* bare α-quartz SiO2(0001), closed by siloxane bridges, etch step (*O)SiF3 + HF(g) → *OH + SiF4(g) (HF breaking the last Si-O back bond; once the site has reacted with 3 HF), 1.44 nm² cell: rev-vdW-DF2//r2SCAN+rVV10 (remark: not checked against measurements) reactant adsorption energy (negative if bound) -0.23 eV, relative energy of the separated products (separated reactants = 0) -0.25 eV, overall reaction energy at the best site identified (reactants and products both separated) -0.31 eV, reaction energy ΔE$_{r}$ (free reactants to adsorbed products, desorption excluded) -0.48 eV, E$_{des}$ of the gaseous product 0.24 eV
* reaction NiCp(NO)* → Ni(NO)* + (Cp)* on Al/Ni-terminated NiAl(110) precovered with 3.0 (Cp) per nm², lateral cell area: 1.64 nm²: harmonic transition-state theory on RPBE//rev-vdW-DF2 (remark: a lower path may have been missed; only an estimate, as no saddle converged; may be too fast, as any rise to the separated fragments isn't counted) log10 of the reactive sticking coefficient at 300 °C, neglecting site blocking by the layer -23.6